First-principles data

Calculations on a free-standing 2D crystal of ordered In$_{0.75}$Ga$_{0.25}$Se (#6) (1 ML) with PBE+D3 (remark: doubtful) yield a m$_h$* (harmonic average over directions) of 6.784 mₑ.
Calculations on RuCu (#166) with PBEsol yield an average volume per atom of 12.6 Å3/atom.
With PBEsol, we obtain for the (11-20) surface of CdZnTe2 (R3m) (6.8 Å film) an electron affinity (EA) of 3.72 eV.
Calculations on a lead substitutional on platinum (Pb$_\text{Pt}$) in PtNiCuAl$_3$ (#160) (25% Pb substitution) with PBEsol yield a D(E) averaged from about 0.4 eV below to about 0.4 eV above E$_F$ of 0.477 states/eV per atom.
With PBEsol, we obtain for ordered Sc$_{0.5}$In$_{0.25}$Ga$_{0.125}$Al$_{0.125}$N (#8) a calculated energy band gap of 0.96 eV.
Calculations on a magnesium substitutional on silicon (Mg$_\text{Si}$) (site 7 of 8) in Si$_4$GeC (#6) (site fraction 1/24) with PBE (remark: doubtful) yield a D(E) averaged from about 0.4 eV below to about 0.4 eV above E$_F$ of 0.190 states/eV per atom.
With LDA, we obtain for the (1 1 1) face of cuprite-type Ag$_2$O (slab thickness = 11.1 Å) a calculated energy band gap of 0.28 eV. As measured, bulk Ag2O (Pn-3m) has a band gap of 1.2 eV.
Calculations on γ-GaSe (R3m) with vdW-DF-cx yield a m$_h$* (harmonic average over directions) of 0.262 mₑ. In experiments on GaSe (phase not stated), the hole mass is 0.5 m_e (density-of-states, approximate value, p-type, Hall constant).